Computed values

| formula | space group | functional | volume at 300 K with vibrations by r2SCAN [Å³ per atom] |
|---|---|---|---|
| TiNb7N12 | Pm | r²SCAN, at 300 K with vibrations | 9.97 |
| NiGaSn | R-3m | r²SCAN, at 300 K with vibrations | 17.54 |
| CsPaO3 | Pm-3m | r²SCAN, at 300 K with vibrations | 17.56 |